pristine Si(001)(2×1), band of the Si-N stretch of NH2 bonded to Si (mixed with the motion of the slab's own bonds; one mode per cell) at the reacting site after the step NH3(g) → NH2* + H* (at the two atoms of one dimer (bare Si and bare Si)), 2.4 nm² surface cell | r²SCAN+rVV10 (remark: the product may have lower forms) | average bond length for the stretching mode 1.719 Å | longitudinal Cartesian force constant between the bonded atoms 22.6 eV/Å²
α-cristobalite SiO2(101) surface with 4.9 single silanol groups per nm², band of the S-H stretch of SH bonded to Hf (one mode per cell) at the reacting site after the step O-HfCl3* + H2S → O-HfCl2(SH)* + HCl (earlier: HfCl4 binds at O-H and loses Cl as HCl), 1.6 nm² surface cell | r²SCAN+rVV10 (remark: the product may have lower forms) | average bond length for the stretching mode 1.343 Å | longitudinal Cartesian force constant between the bonded atoms 25.1 eV/Å²
(0001)-oriented β-Si3N4 with 6.0 NH2 and 6.0 NH surface species per nm², band of the symmetric N-H stretch of weakly hydrogen-bonded NH2 bonded to Si (2 modes per cell) at the reacting site after the step Mo(CO)6 → Mo(CO)5* + CO, 1.5 nm² surface cell | PBEsol (remark: the product may have lower forms) | average bond length for the stretching mode 1.022 Å
hydroxyl-terminated α-Al2O3(0001) (15.3 μ-OH/nm²), band of the antisymmetric Mo-F stretch of F bonded to Mo (mixed with the bend of OH bonded to two Al; 2 modes per cell) at the reacting site before the step O-H* + O-MoF5* → (O)2MoF4* + HF (earlier: MoF6 binds at O-H and loses F as HF), 1.4 nm² surface cell | rev-vdW-DF2 | average bond length for the stretching mode 1.891 Å
hydroxylated monoclinic HfO2(001), with 7.6 bridging OH per nm², band of the Si-O stretch of O bonded to two Hf and Si (mixed with the skeletal bend at Si bonded to three C and O; one mode per cell) at the reacting site after the step O-H* + SiMe3(NMe2) → O-SiMe3* + HNMe2, 1.1 nm² cell | r²SCAN+rVV10 (remark: the product may have lower forms) | average bond length for the stretching mode 1.665 Å | longitudinal Cartesian force constant between the bonded atoms 20.0 eV/Å² | weight of the assigned motion in the band 53 %
AlN(10-10), with one OH on each top Al and one H on each top N, band of the Al-O stretch of OH bonded to Al (one mode per cell), 0.9 nm² cell | r²SCAN+rVV10 | average bond length for the stretching mode 1.736 Å | longitudinal Cartesian force constant between the bonded atoms 19.2 eV/Å² | weight of the assigned motion in the band 68 %
pristine Ge(001)(2×1), band of the symmetric Si-H stretch of SiH2 bonded to Ge and Si (one mode per cell) at the reacting site after the step Si2H6(g) → Si2H5* + H* (at neighbouring atoms of two dimers in one row (bare Ge and bare Ge)), 2.6 nm² surface cell | r²SCAN+rVV10 (remark: the product may have lower forms) | average bond length for the stretching mode 1.488 Å | longitudinal Cartesian force constant between the bonded atoms 16.4 eV/Å²